## 2H-AlN, Hf_Al-Zr_Al associate, ground-state structure at each charge state q
DD-r2SCAN results
remark: not checked against measurements
relaxation volume in charge state +1 with the Fermi level at the valence band maximum: 17.9 Å³
trace of the relaxation volume tensor for q = +1, EF at the CBM: 24.9 Å³
gradient of formation energy against tensile biaxial strain, (001) plane, charge +1, p-type limit (EF at VBM): -322 meV/%
strain sensitivity of the defect formation energy under [100] uniaxial tensile stress, signed minimum over orientations (q = +1, Fermi level at VBM): -131 meV/%
maximum strain derivative of the defect formation energy over orientations, uniaxial tension along [100], charge state +1, Fermi level at the VBM: -89 meV/%